{"formula": "P63mc GaN(10-10) on Pmn21 Cu3PSe4(110)", "xc": "r²SCAN+rVV10 with HSE06 band edges", "E_v(GaN) - E_v(Cu₃PSe₄) [eV]": -1.45, "E_c(GaN) - E_c(Cu₃PSe₄) [eV]": 0.675}
{"formula": "MoTe2 on In2Se3-up", "xc": "r²SCAN+rVV10", "remark": "unreliable, as it has next to no gap", "interlayer binding energy [meV/Å^2]": 15.7, "interlayer distance [Å]": 3.66, "interface dipole Δ [eV]": -0.559}